r2SCAN+SOC gives BaRh3Pb2 (space group P6/mmm) a formation energy of -0.31 eV/atom.
r2SCAN+D3(BJ) gives Nb2SiSTe (space group P3m1) a formation energy of -0.63 eV/atom.
r²SCAN predicts that La3Si2C2 (space group I4/mmm) has a formation energy of -0.45 eV/atom.
GGA-PBEsol gives Nb₂MoIr (space group Fm-3m, #225) a formation energy of -0.29 eV/atom.
GGA-PBEsol gives MnPd₅Co₆ (space group Cmmm, #65) a formation energy of 0.10 eV/atom.
SevenNet-l3i5+D3(BJ) (machine-learned potential) predicts that C₁₃H₁₀N₄O₅ (space group C2, #5) has a formation energy of -0.20 eV/atom.
rev-vdW-DF2 predicts that NbW₃S₂Se₆ (space group P-6m2, #187) has a formation energy of -0.71 eV/atom.
r²SCAN predicts that Y₄IrTe₃ (space group Cmmm, #65) has a formation energy of -1.43 eV/atom.
GGA-PBEsol predicts that Na₂TlPS₄ (space group I-42m, #121) has a formation energy of -0.72 eV/atom.
r²SCAN gives MgGeAl₂In₂O₈ (space group Cm, #8) a formation energy of -2.29 eV/atom.
DFT-LDA gives ordered Hf₀.₅Ti₂.₅Sn₂ (space group P4/m, #83) (remark: doubtful: it includes the strain energy of another functional's geometry) a formation energy of -0.32 eV/atom.
HSE gives Os4Pd5 (space group I4/mmm) a formation energy of 0.24 eV/atom.
r²SCAN predicts that Mg3Ag2P2Se (space group P4/mmm) has a formation energy of -0.51 eV/atom.
PET-OMat-S (machine-learned potential) predicts that CoAlGe (space group Pnma) has a formation energy of -0.32 eV/atom.
HSE gives VNiSi3 (space group Cmmm) a formation energy of -0.26 eV/atom.
vdW-DF-cx predicts that C24H20ClNO2S2 (space group P-1) (remark: doubtful: it includes the strain energy of another functional's geometry) has a formation energy of 0.00 eV/atom.
RPA@r2SCAN predicts that Rh3Pt5 (space group I-4m2) has a formation energy of -0.03 eV/atom.
GGA-PBEsol predicts that ordered Cd₀.₂Zn₀.₈Se (space group I4/mmm, #139) has a formation energy of -0.40 eV/atom.
HSE predicts that HfTi₂Pt₄Sb₄ (space group Ama2, #40) has a formation energy of -1.00 eV/atom.
HSE predicts that TaPd₃Si₅ (space group Imm2, #44) (remark: doubtful: it includes the strain energy of another functional's geometry) has a formation energy of -0.19 eV/atom.
HSE gives IrCu11 (space group C2/m) a formation energy of 0.04 eV/atom.
PET-OMat-S (machine-learned potential) gives FeCuSi (space group P6₃/mmc, #194) (remark: not the ground state) a formation energy of -0.08 eV/atom.
r²SCAN predicts that PdAu₂Sn₄ (space group R-3m, #166) has a formation energy of -0.19 eV/atom.
PET-OMat-S (machine-learned potential) gives MgPbSSe (space group R3m) a formation energy of -0.89 eV/atom.
GGA-PBEsol predicts that Co6Ga5Ge (space group Cmmm) (spins ferromagnetic) has a formation energy of -0.29 eV/atom.
HSE gives Cd2GeSe4 (space group I-42m) a formation energy of -0.57 eV/atom.
PET-OMat-S (machine-learned potential) gives Hf₃ScBi₂ (space group P-4m2, #115) a formation energy of -0.09 eV/atom.
MS-B86bl gives ordered Cd₀.₅Zn₀.₅S (space group Pna2₁, #33) (remark: doubtful: it includes the strain energy of another functional's geometry) a formation energy of -0.64 eV/atom.
N12 gives AgAuAl₂O₄ (space group P-6m2, #187) a formation energy of -1.90 eV/atom.
MACE-MPA-0 (machine-learned potential) predicts that MnNiGa2 (space group P4/mmm) (remark: doubtful: it relaxed to a cell whose proportions differ from the given one's by over 8%) has a formation energy of -0.26 eV/atom.
MS-B86bl gives Ba₇Y₃O₂ (space group Cmmm, #65) (remark: doubtful: it includes the strain energy of another functional's geometry) a formation energy of -0.52 eV/atom.
r2SCAN-L predicts that LaNiRuSi₂ (space group P4/nmm, #129) (remark: doubtful: it includes the strain energy of another functional's geometry) has a formation energy of -0.78 eV/atom.